Computed values

crystal, symmetry, system, theory, remark, ionization energy [eV]
ordered In0.5Al0.5N, "Pna2_1, #33", "(010)-oriented surface, 16.6 Å thin film", AM05, -, 5.4
Mg2Pb3S3Se2, R3m, "(11-20) surface, 8.1 Å film", rVV10, "doubtful: the cells may differ in a second way, such as a distortion that only some of them made, so their differences needn't come from the stated change", 5.2
Sn2TeSe6, -, "neutral Sn antisite on the Se site (next to 1 Sn and 2 Te) in a sheet, simulation box of 27 atoms", HISS, doubtful, 6.2
Y2SnTe4, "C2/m, #12", "(001)-oriented surface, 20.3 Å thin film", r2SCAN+D3(BJ)-ATM, -, 5.2
In2AlAs2Sb, Cm, "(010) surface, 8.6 Å film", HSE12, -, 5.4
ordered GaP0.5Sb0.5, "P3m1, #156", "(11-20)-oriented surface, 8.1 Å thin film", r2SCAN meta-GGA, -, 5.1
ZnAlNO, "Pca2_1, #29", "(100)-oriented surface, 8.2 Å thin film", HSEsol, -, 6.3
half-Heusler HfPtPb, F-43m, "(110) surface, 4.5 Å film", r2SCAN meta-GGA, -, 3.9